Calculated properties

With ωB97M-V/SMD//B3LYP-D4 with 12 explicit outer waters plus a DLPNO-CCSD(T) correction found without them, we obtain for the formation of [MoO₃Cl]⁻ from [MoO₂Cl(OH)(H₂O)₂] in aqueous solution with release of 2 H₂O and one H⁺ (remark: the same calculation in ωB97M-V/SMD missed its lab check; the method's mean absolute error on like measurements is 1.9 log units) a pKa at 25 °C of 5.3.

Calculations on one NH3 molecule in organosilicate glass (SiCOH) with 25% of the bridging O atoms replaced by CH₂ (Si₃₂C₁₆O₄₈H₃₂ supercell) (at one cell's bottleneck, in a ring of 8 Si, 3 C and 5 O atoms, centred 2.3 Å from the nearest atom of the undisturbed glass, closest contact H to H 1.88 Å, at the transition state) with r²SCAN+rVV10 (remark: the glass is a bond-switching model) yield a Bader charge of the molecule of 0.00 e, a longest bond length in the molecule of 1.019 Å, a largest displacement of an atom of the glass of 0.47 Å and a strain energy of the glass of 0.26 eV.

With PBEsol ΔSCF on r²SCAN+rVV10 geometries, we obtain for an N atom (in C9H24N3Zr; bonded to 2 C and Zr; one of 3 alike) of the adsorbed product of the step O-H* + Zr(NEtMe)4 → O-Zr(NEtMe)3* + HNEtMe on hydroxylated α-cristobalite SiO₂(101) (single silanols, 4.9 OH/nm²) (coverage 0.61 per nm²) (remark: its lab check passed, but had no case like this; the product may have lower forms) a core-level N 1s binding energy (from the vacuum level of the adsorbate-free surface, calibrated to one measured line) of 403.11 eV.

With PBEsol ΔSCF on r²SCAN+rVV10 geometries, we obtain for OH-terminated amorphous InGaZnO₄ (6.9 OH nm⁻²) (remark: its lab check passed, but had no case like this; one small patch, and a learned potential made the glass; the surface is metastable, as it has a lower form; its calibration, in a metal, may not carry over) a core-level In 3d5/2 binding energy (interior line, about 5 Å deep, from the vacuum level, calibrated to one measured line) of 448.82 eV, a core-level Ga 2p3/2 binding energy (interior line, about 5 Å deep, from the vacuum level, calibrated to one measured line) of 1121.49 eV and a core-level Zn 2p3/2 binding energy (interior line, about 5 Å deep, from the vacuum level, calibrated to one measured line) of 1025.75 eV.

Calculations on subsurface nitrogen occupying an interstitial position in Ru(101̄0) (1.4 N atoms/nm², most stable site up to 2.15 Å deep) with RPBE on rescaled rev-vdW-DF2 geometries (remark: the same calculation in rev-vdW-DF2 missed its lab check on pure metals) yield an absorption energy (N taken from gaseous NH3 minus 3/2 H2, negative if exothermic) of 2.15 eV and an energy relative to N on the surface of 1.69 eV.

Calculations on MoOCl4 adsorbed on bare Rh(111) (coverage 1.01 per nm², intact) with r²SCAN+rVV10 (remark: at best metastable, as a reacted form is lower in r2SCAN+rVV10) yield a net Bader charge on the adsorbate of -0.72 e and a work function change on adsorption of 0.27 eV.

With harmonic transition-state theory on optB88-vdW//rev-vdW-DF2, we obtain for the surface reaction CH₃CH(ads) + O(ads) → CH₃C(ads) + OH(ads) on Mo(111) (remark: the same calculation in rev-vdW-DF2 missed its lab check on barriers) a log10 of the forward rate constant in s⁻¹ (200 °C, per site at unit coverages) of 4.2, a log10 of the forward rate constant in s⁻¹ (300 °C, per site at unit coverages) of 5.6, a log10 of the forward rate constant in s⁻¹ (400 °C, per site at unit coverages) of 6.6 and a log10 of the backward rate constant in s⁻¹ (300 °C, per site at unit coverages) of 6.8.

With PBE0-D3(BJ)//ωB97X-D3(BJ), we obtain for the gas-phase dissociative electron attachment e⁻ + CHF3 → CF3 + H⁻ (remark: not checked against measurements) a thermochemical threshold energy at 0 K of 3.74 eV.

With LAK on r²SCAN geometries, we obtain for InP (space group F-43m) doped with Te to 1.2×10²¹ cm⁻³ (6.25% substitution of P) (periodic array of neutral dopants, at the undoped r2SCAN+rVV10 lattice, no spin-orbit coupling) (remark: the same calculation in HSE06 missed its lab check) a rise of the absorption edge (undoped host with as many electrons in rigid bands) of 1.008 eV, an optical effective mass (undoped host with as many electrons in rigid bands) of 0.326 m_e and a unscreened plasma energy (undoped host with as many electrons in rigid bands) of 2.28 eV.

With DFT-PBEsol, we obtain for a 4-atom Pd cluster on the bare m-HfO₂(1̄11) surface (lowest form found, unreacted with the surface) (remark: the same calculation in r2SCAN+rVV10 missed its lab check) a binding energy per atom against isolated adatoms (positive if bound) of 0.65 eV, an energy to detach one atom as an isolated adatom of 1.45 eV, an energy per atom relative to the bulk metal of 1.49 eV, a binding energy per atom against free atoms (positive if bound) of 2.96 eV and an energy to split into adsorbed clusters of 2 and 2 atoms of 2.06 eV.

With RPBE//rev-vdW-DF2, we obtain for Sc(cyclo[C(CH2)CHCHCHCH])(MeCp)2 adsorbed on Al/Sc-terminated Al3Sc(111) (remark: the same calculation in rev-vdW-DF2 missed its lab check; a bond is so stretched that an adsorbate may be little more than its pieces) a formation energy (against Sc(s), CH4(g) and H2(g)) of 20.07 eV.

Calculations on SiI2 adsorbed on Si/Ti-terminated C54-TiSi2(131) (axes a < b < c) with optB88-vdW//rev-vdW-DF2 (remark: the same calculation in rev-vdW-DF2 missed its lab check on binding energies; some starts fell apart, so it may be short-lived) yield a harmonic free energy of adsorption at 10 Pa (200 °C) of -1.72 eV, a harmonic free energy of adsorption at 10 Pa (300 °C) of -1.45 eV and a harmonic free energy of adsorption at 10 Pa (400 °C) of -1.19 eV.

Calculations on Si-site Os in beta-silicon nitride (charge 0) with DFT (r2SCAN) (remark: such values missed their lab check) yield an initial-state N 1s binding-energy shift from the perfect crystal (one atom 1.9 Å from the defect's centre) of 0.79 eV, an initial-state N 1s binding-energy shift from the perfect crystal (mean over 2 atoms 2.0 Å from the defect's centre, the lower in value of 2 sorts there) of -0.11 eV, an initial-state N 1s binding-energy shift from the perfect crystal (one atom 2.0 Å from the defect's centre, the higher in value of 2 sorts there) of 0.08 eV, an initial-state N 1s binding-energy shift from the perfect crystal (one atom 2.6 Å from the defect's centre) of 0.93 eV and an initial-state N 1s binding-energy shift from the perfect crystal (mean over 2 atoms 3.3 Å from the defect's centre) of 0.17 eV.

With hybrid DFT (HSE06), we obtain for a defect pair of a substitutional C impurity and a substitutional Au impurity in diamond cubic silicon (charge 0, spin 1/2, about Cs symmetry, nucleus: Si with 3 Si at 2.35 Å and 1 Au at 2.52 Å, with the most spin) (remark: the isotropic part lacks core polarization) an isotropic ²⁹Si hyperfine coupling a of -181 MHz and an axial ²⁹Si hyperfine coupling b (A∥ = a + 2b) of -33.5 MHz.

With r²SCAN+rVV10, we obtain for the reaction O-H* + SiMe3(NMe2) → O-SiMe3* + HNMe2 (first ligand exchange) on 4H-SiC(0001), with one OH on each top Si atom (0.98 nm² cell) (remark: this method missed its lab check on barriers; on the hexagonally stacked one of this polytype's two terraces) an activation barrier (from the adsorbed state) of 1.68 eV, a transition-state energy (relative to the separated reactants) of 1.07 eV, a reverse barrier (from the adsorbed products) of 2.15 eV and an overall barrier (largest rise from any state to a later one, desorption included) of 1.68 eV.

With r²SCAN on r²SCAN+rVV10 geometries, we obtain for the reaction Si-C + H2 → Si-H + H-C of one molecule with one Si-C bond in hydrogenated amorphous SiC with 42 atomic percent hydrogen (simulated as Si₄₀C₄₄H₆₀) (at one 2.1 Å bond picked for a low product, with the attacked Si bonded to 4 C, and the leaving C to 4 Si at angles of 98°, 109° and 128° to the bond) (remark: barely checked against measurements; the glass is a bond-switching model; other bonds change too; probably about 0.2 eV too low, to judge by coupled cluster on molecules) a transition-state energy (relative to the free gas and the empty glass) of 2.09 eV and an activation barrier (from the molecule's lowest state beside the bond) of 1.07 eV.

Calculations on Hf₀.₅Zr₀.₅O₂ in the tetragonal P42/nmc structure with Be replacing 3.12% of the cations, charge-balanced by vacancies on 1.56% of the O sites (stress-free, one quasi-random Zr16Hf15BeO63 cell) with DFT-PBEsol (remark: the same calculation in r2SCAN+rVV10 missed its lab check; the tetragonal cell is distorted, and is tetragonal only on average; the cell is held, and may deform if free) yield a mean static permittivity (at fixed strain) of 41.5, a lowest principal static permittivity (at fixed strain) of 20.9, a middle principal static permittivity (at fixed strain) of 47.2 and a highest principal static permittivity (at fixed strain) of 56.6.

With DFT-PBEsol, we obtain for polar orthorhombic (Pca21) HfO2 with Mg on 6.25% of the cation sites and compensating vacancies on 3.12% of the O sites ((001) film at +2% biaxial strain, one quasi-random Hf30Mg2O62 cell, single domain, axis 1 the long one and 3 along the polarization as counted from fluorite) (remark: not checked against measurements) a piezoelectric constant d33,f of a clamped film (along its normal) of -3.93 pm/V.

With HSE06 on r²SCAN geometries, we obtain for an O atom (bonded to 3 In and 1 Ga; 3.12 Å from the defect) at interstitial H (charge -1; as a hydroxyl; nearest metals In at 2.3 Å, Zn at 2.4 Å, In at 2.5 Å, Zn at 2.5 Å and In at 2.7 Å) in amorphous In-Ga-Zn oxide (In:Ga:Zn = 4:1:1) (remark: such values missed their lab check; a learned potential made the glass; it may ionize in a larger cell; metals trap two of the electrons, and in HSE06 such forms are almost never as stable as charge +1) a quadrupole coupling C_Q of ¹⁷O of -3.42 MHz.

With RPBE//PBE0-D3(BJ), we obtain for the gas-phase reaction Pt(CH3)3Cp → Pt(CH3)3 + Cp (remark: not checked against measurements) a reaction enthalpy at 298 K of 211.5 kJ/mol.

Calculations on the gas-phase dissociative electron attachment e⁻ + ZnH(OSiMe3) → ZnH⁻ + OSiMe3 with r²SCAN-D4//ωB97X-D3(BJ) (remark: not checked against measurements) yield a thermochemical threshold energy at 0 K of 3.66 eV.

With DFT (LDA), we obtain for polar orthorhombic (Pca21) ZrO2 with Al on 6.25% of the cation sites and Ta on 6.25% of the cation sites ((001) film at -2% biaxial strain, one quasi-random Zr28Al2Ta2O64 cell) (remark: not checked against measurements) a lattice constant a of 5.103 Å, a lattice constant b of 4.877 Å and a lattice constant c of 5.076 Å.

With DFT (r2SCAN), we obtain for Si on Hf's site in a stack of orthorhombic Hf0.5Zr0.5O2 between TiN(111) electrodes with 5.6 more O per nm² (2.0 Å from the electrode's outer plane at interface 1, at a site bonded to 7 O, 6.3×10¹³ per cm²) (remark: one site in one model; the defect moves or rebonds away from this site; not checked against measurements) a formation energy at the electrode's Fermi level (against Si and hcp Hf) of 2.88 eV.

Calculations on the gas-phase reaction Mo(NtBu)2I2 → Mo(NtBu)2I + I with PBE0-D3(BJ) yield a Mo-I distance to the leaving ligand in the reactant of 2.642 Å, a total Wiberg-Mayer bond order to the leaving ligand of 0.81, a relaxed force constant of the bond that breaks of 165 N/m, a Bader charge on the leaving ligand in the reactant of -0.45 e and an electronic dissociation energy to unrelaxed fragments of 339 kJ/mol.